First-principles data

PBEsol run on Zr5O2 in C2/c finished: compression modulus = 154 GPa
r²SCAN+U+rVV10 run on beta-copper tetraborate finished: compression modulus = 234 GPa
r2SCAN run on Ti3Co2In3 in P-62m finished: compression modulus = 122 GPa
r2SCAN run on CuCd6 in Cmcm finished: compression modulus = 66 GPa
r2SCAN run on Sc6Se2S3 in C2/m finished: compression modulus = 86 GPa
r²SCAN+rVV10 run on ordered MoSe0.5S1.5 in P-6m2 finished: compression modulus = 56 GPa
r²SCAN+rVV10 run on TaSe4 in C2/c finished: compression modulus = 33 GPa
r²SCAN+rVV10 run on AgAlSeS in Cc finished: compression modulus = 64 GPa
r²SCAN+rVV10 run on InPb2Sb in I-42d finished: compression modulus = 31 GPa
r2SCAN run on MgSb4Te7 in P-3m1 finished: compression modulus = 23 GPa
r²SCAN+rVV10 run on Ni2TiSn in Fm-3m finished: compression modulus = 178 GPa
r2SCAN run on Sc16OsW15N48 in P1 finished: compression modulus = 192 GPa
r²SCAN+rVV10 run on Cs8MnAu8I15Br8 in P1 finished: compression modulus = 16 GPa
r²SCAN+D4 run on AsTeSe4 in C2/m finished: compression modulus = 34 GPa
r2SCAN run on V2SiO7 in Pa-3 finished: compression modulus = 70 GPa
PBEsol run on eta-Ti3Zn3O finished: compression modulus = 151 GPa
r2SCAN run on YRh3As2 in C2/m finished: compression modulus = 170 GPa
r2SCAN run on DyBi2O4Cl in P4/mmm finished: compression modulus = 78 GPa
r2SCAN run on Pd7In in Fm-3m finished: compression modulus = 174 GPa
r2SCAN run on ordered Ta0.25Nb0.75C in Cmmm finished: compression modulus = 319 GPa
r2SCAN run on LuPt8 in I4/mmm finished: compression modulus = 236 GPa
r2SCAN run on ZrTi3N in Cm finished: compression modulus = 132 GPa
r2SCAN run on AlB2-type gadolinium diboride finished: compression modulus = 150 GPa
r2SCAN run on ZnSnN2 in Pmc21 finished: compression modulus = 153 GPa